{"compound": "amorphous InGaZnO4 with a low mass density of 5.24 g cm⁻³", "system": "O atom (neighbours Ga at 1.84 Å (which has 4 O), Ga at 1.88 Å (4 O), In at 2.24 Å (6 O); 3.07 Å from the defect) at an O vacancy holding one H (charge -1; as H on metal; the missing O was bonded to 1 In and 2 Zn; nearest metals Zn at 1.9 Å, In at 2.4 Å, Zn at 2.8 Å, Ga at 3.2 Å and Ga at 3.4 Å)", "method": "LAK on r2SCAN geometries", "remark": "such values missed their lab check; a learned potential made the glass; metals trap two of the electrons, and in HSE06 such forms are almost never as stable as charge +1", "C_Q(¹⁷O) [MHz]": 4.11, "EFG asymmetry parameter η": 0.89}
{"compound": "H-terminated Si(111) with one H per top-layer Si atom", "system": "etch step (*Si)SiCl3 + HF(g) → *SiH + SiCl3F(g) (HF breaking the last Si-Si back bond), 1.15 nm² cell", "method": "ωB97M-V//r2SCAN+rVV10", "remark": "r2SCAN+rVV10 missed its lab check on barriers", "activation barrier relative to the adsorbed state [eV]": 2.07, "transition-state energy relative to the separated reactants [eV]": 1.89, "reverse barrier from the adsorbed products [eV]": 3.02}
{"compound": "substitutional Cu at the Ir site 0.8 Å below the Si-terminated IrSi(011) surface", "system": "axes b < a < c", "method": "BEEF-vdW on rescaled rev-vdW-DF2 geometries", "remark": "the same calculation in rev-vdW-DF2 missed its lab check on pure metals", "E_f(Cu_Ir) with respect to solid Cu and Ir [eV]": 0.59, "segregation energy relative to the equivalent site 3.5 Å below the surface (negative if this site is favored) [eV]": -0.24}
{"compound": "Hf2Si2O5N2 in the amorphous state", "system": "reaction Si-N + H2O → Si-OH + H-N of one molecule with one Si-N bond, at one 1.69 Å bond picked for a low transition state, with the attacked Si bonded to 3 O and 1 N, and the leaving N to 1 Si and 3 Hf at angles of 95°, 97° and 138° to the bond", "method": "rev-vdW-DF2 on r2SCAN+rVV10 geometries", "remark": "barely checked against measurements; a learned potential made the glass; other bonds change too; probably about 0.2 eV too low, to judge by coupled cluster on molecules; the search is unsure in glasses with a metal; includes the molecule's move from another atom, where it may react more easily; the attacked bond doesn't fully break", "activation energy Ea from the lowest-energy pre-reaction state at the bond [eV]": 0.84}
{"compound": "reaction Ti(N(CH3)2)* → Ti(CH3NCH2)* + H* on Si-terminated C49-TiSi2(021) (axes a < c < b)", "method": "r2SCAN+rVV10//rev-vdW-DF2", "remark": "the same calculation in rev-vdW-DF2 missed its lab check; the barrier may be too low, as DFT didn't follow the whole path", "forward activation barrier from the adsorbed reactant [eV]": 1.05}
{"compound": "amorphous SiO2 with 4.1 OH per nm²", "system": "etch step (*O)2SiF2 + HCl(g) → (*O)SiClF2 + *OH (HCl breaking the Si-O back bond), at a site where one Si atom starts bonded to F at 1.58, F at 1.58, O at 1.59, O at 1.61 Å, 1.45 nm² cell", "method": "RPBE//r2SCAN+rVV10", "remark": "not checked against measurements; one patch of a glass that a learned potential made; one site of one small amorphous model; the reference surface relaxed to a lower form; the surface is metastable, as it has a lower form", "E_ads of the reactant prior to reaction (more negative = stronger binding) [eV]": -0.05, "energy change from the separated reactants to the product [eV]": 0.59, "energy of reaction at the most stable site found, referenced to the separated reactants [eV]": -0.09}
{"compound": "Cl at the bcc Mo Σ13 (510)[001] symmetric tilt boundary", "system": "substituting on the most open Mo site, one solute atom per 0.76 nm²", "method": "r²SCAN", "remark": "this method missed its lab check; the solute relaxes over 1 Å off that site", "dopant or impurity segregation energy, bulk Mo substitutional site as zero (negative if trapped) [eV]": -1.66}
{"compound": "Si in place of one W atom 3.1 Å below the Si-terminated tetragonal WSi2(112) surface", "system": "Si relaxes off the site", "method": "rev-vdW-DF2", "remark": "this method missed its lab check on pure metals; a host atom moved far off its site", "E_f(Si_W) with respect to solid Si and W [eV]": 2.86, "segregation energy relative to the equivalent site 5.1 Å below the surface (negative if this site is favored) [eV]": -0.64}